First-principles data

Q: What does HSE06 hybrid DFT give for a (110) film of CaScZnGa (about 7 Å thick, with Mg for the outermost Ca)?
A: The theoretical energy gap is 0.00 eV.

Q: What does HISS+SOC give for MoW2SiC4(11-20) (P3m1) (film thickness 4.7 Å) (remark: doubtful: this k-mesh is coarse for a metal)?
A: The EA is 4.43 eV.

Task: estimate the r2SCAN meta-GGA result for a Bi substitutional on Te (BiTe) (next to 2 Cd and 2 Zn) in Zn3CdSe2Te2 (Amm2) (1-in-8 replacement).
Answer: lattice parameter a 4.166 Å, b 8.598 Å, length of lattice vector c 12.13 Å, average of the 4 shortest interatomic distances from the doping site 2.732 Å and ΔV_atom/V_atom 0.205 %

Task: estimate the HSE06 hybrid DFT result for InYN2 (Pmmm) (remark: doubtful: it includes the strain energy of another functional's geometry).
Answer: E_f -0.83 eV atom⁻¹